r2SCAN meta-GGA gives scandium titanium selenide (ScTi4Se8) (space group C2) a calculated density of 5.00 g cm⁻³, a ΔE vs. competing phases of 16 meV per atom, a cohesive energy of the solid of 4.76 eV atom⁻¹ and a density of states at the Fermi level of 0.07 per eV per atom.
r2SCAN meta-GGA predicts that spinel MgTe4Y2 has a calculated density of 4.80 g cm⁻³, a ΔE vs. competing phases of 10 meV per atom and a cohesive energy of the solid of 4.23 eV atom⁻¹.
r²SCAN+U+rVV10 gives INaNiO6 (space group P312) a calculated density of 4.73 g cm⁻³ and a ΔE vs. competing phases of 22 meV per atom.
GGA-PBEsol predicts that AsCuHfSi (space group P4/nmm) has a calculated density of 9.26 g cm⁻³, a ΔE vs. competing phases of 2 meV per atom and a density of states at the Fermi level of 0.16 per eV per atom.
r2SCAN meta-GGA gives lithium calcium osmium oxide (LiCa3OsO6) (space group R-3c) a calculated density of 5.17 g cm⁻³, a ΔE vs. competing phases of -27 meV per atom and a cohesive energy of the solid of 5.52 eV atom⁻¹.
r2SCAN meta-GGA gives barium zinc fluoride (Ba2ZnF6) (space group Cmce) a calculated density of 5.56 g cm⁻³ and a cohesive energy of the solid of 4.87 eV atom⁻¹.
r2SCAN meta-GGA gives half-Heusler PdSbY a calculated density of 7.40 g cm⁻³, a ΔE vs. competing phases of -140 meV per atom and a cohesive energy of the solid of 4.83 eV atom⁻¹.
r2SCAN meta-GGA predicts that the Na-Sn compound NaSn5 (space group P-42_1m) has a calculated density of 5.68 g cm⁻³, a ΔE vs. competing phases of 26 meV per atom, a cohesive energy of the solid of 2.97 eV atom⁻¹ and a density of states at the Fermi level of 0.16 per eV per atom.
r²SCAN+rVV10 gives ZnGeBiAs (space group I212121) a calculated density of 6.64 g cm⁻³, a ΔE vs. competing phases of 133 meV per atom, a cohesive energy of the solid of 2.82 eV atom⁻¹ and a density of states at the Fermi level of 0.02 per eV per atom.
r2SCAN meta-GGA predicts that MnScGaS4 (space group Pnma) has a calculated density of 3.43 g cm⁻³, a ΔE vs. competing phases of 21 meV per atom and a cohesive energy of the solid of 4.51 eV atom⁻¹.
r2SCAN meta-GGA predicts that magnesium platinum oxide (MgPtO3) (space group R-3) has a calculated density of 8.25 g cm⁻³, a ΔE vs. competing phases of 18 meV per atom and a cohesive energy of the solid of 4.76 eV atom⁻¹.
r²SCAN+D4 gives alpha-mercurous molybdate a calculated density of 8.23 g cm⁻³ and a ΔE vs. competing phases of -23 meV per atom.